Calculations on Cu2GaAlO4 (P2/m) (at 10 GPa) with DFT (PBE) yield a longest center-to-vertex distance in the O coordination polyhedron of 1.986 Å and a relative volume change of -5.704 %.
With LDA (VWN), we obtain for AlAuPBr (R3m, No. 160) a density of states within about 0.2 eV of the Fermi energy of 0.292 states/eV per atom and a mean Fermi velocity ⟨vF⟩ of 4.389 10⁵ m/s.
Calculations on Nb2CN (P-3m1, No. 164) with DFT (PBE) yield a calculated energy gap of 0.00 eV.
Calculations on Ga2AlBN4 (Pm) with DFT-LDA yield a directional harmonic mean hole mass ⟨1/mh*⟩⁻¹ of 0.622 mₑ.
With DFT (PBEsol), we obtain for Al3Cr2Hf3 (P6_3/mcm, No. 193) a formation energy of -0.20 eV per atom.
Calculations on Cu5W (P6_322, No. 182) (external pressure of 3 GPa) with WC yield a density of states within about 0.4 eV of the Fermi energy of 0.646 states/eV per atom.
With mBJ, we obtain for Na2CO3 (C2/m, No. 12) (remark: doubtful) a directional harmonic mean hole mass ⟨1/mh*⟩⁻¹ of 4.445 mₑ.
Calculations on kieserite-type MgH2SeO5 (C2/c) (-1.5% uniaxial strain along [010]) with PET-OMat-S (machine-learned potential) yield a volume of 11.2 Å³/atom.